Calculations on Sr$_{4}$CaAg (P4/mmm) with r2SCAN yield an electrons per atom (filled shells, Ag 4d) of 9.9 and a band centre from the Fermi level (filled shells, Ag 4d) of -4.81 eV.
Calculations on Ta$_{2}$RuPdSn$_{2}$ (I$\bar{4}$2d) with r2SCAN yield an electrons per atom (filled shells, Sn 5s) of 1.3, a band centre from the valence band top (filled shells, Sn 5s) of -7.69 eV, an electrons per atom (filled shells, Sn 5p) of 3.0 and a band centre from the valence band top (filled shells, Sn 5p) of -2.72 eV.